Simulation summary

We ran LAK on r²SCAN geometries on a Ga atom (neighbours O at 1.88, 1.90 and 1.92 Å; nearest metal Ga at 2.81 Å; 1.78 Å from the defect) with the most spin in its sphere at an O vacancy holding two H (charge +1; as H2; the missing O was bonded to 1 Ga and 2 Zn; nearest metals Ga at 1.8 Å, Zn at 2.6 Å, Zn at 2.8 Å, In at 3.1 Å and Ga at 3.7 Å) in reduced-density amorphous InGaZnO4 (ρ = 4.75 g cm⁻³) (remark: not checked against measurements; a learned potential made the glass; the structure isn't a minimum in HSE06; the isotropic part lacks core polarization; this form is never the stable one in HSE06) and found that its isotropic ⁶⁹Ga hyperfine coupling is 3029 MHz, its principal ⁶⁹Ga hyperfine value (smallest in size) is 2953 MHz, its principal ⁶⁹Ga hyperfine value (middle in size) is 2955 MHz and its principal ⁶⁹Ga hyperfine value (largest in size) is 3180 MHz.
We ran HSE06 on r²SCAN geometries on a Ga atom (neighbours O at 1.90, 1.93, 1.94, 1.98 and 2.01 Å; nearest metal Ga at 2.81 Å; 5.56 Å from the defect) at interstitial H (charge 0; as a hydroxyl; nearest metals Ga at 2.4 Å, Ga at 2.6 Å, Ga at 2.6 Å, Ga at 3.2 Å and Ga at 3.2 Å) in amorphous Ga2O3 (remark: not checked against measurements; a learned potential made the glass; this method's Ga and In couplings were 30 to 70% too small in two measured radicals; the isotropic part lacks core polarization; this form is never the stable one in HSE06) and found that its isotropic ⁶⁹Ga hyperfine coupling is 78.5 MHz, its principal ⁶⁹Ga hyperfine value (smallest in size) is 76.5 MHz, its principal ⁶⁹Ga hyperfine value (middle in size) is 76.8 MHz and its principal ⁶⁹Ga hyperfine value (largest in size) is 82.2 MHz.